Simulation summary

- Bi2S4Sb4Te5 (Cm): r2SCAN+rVV10 (remark: doubtful: the gap is so narrow that the bands may be inverted) electron effective mass 0.14 m0
- Ge2La5Te (Fmmm), neutral Ge_Te center, 32-site supercell, all Δμ = 0 relative to the elemental phases: LDA (remark: doubtful: it includes the strain energy of another functional's geometry) energy of formation 1.61 eV
- Ca2GeS4 (Fddd): HSE volume 25.1 Å³ per atom
- Y8P4TeSe3 (Imm2): PET-MAD-S 1.6 (machine-learned potential) isotropic aggregate V_S 2.945 km s⁻¹, elastic Debye temperature θ_D 334.6 K